First-principles data

When Sn$_{2}$MgCl$_{6}$ (R3) is calculated with r²SCAN+rVV10, the enthalpy of formation is -1.5 eV per atom.

We ran rev-vdW-DF2 on Pt$_{2}$PI (P-4m2) and found that its enthalpy of formation is -0.1 eV per atom.

In experiments on USi (Pnma), the formation enthalpy is -80.3 kJ/mol (orthorhombic). When uranium monosilicide (Pnma) is calculated with DFT-PBE, the enthalpy of formation is -0.2 eV per atom.

When FeCoCl$_{4}$ (Imma) is calculated with r²SCAN+rVV10, the enthalpy of formation is -1.1 eV per atom.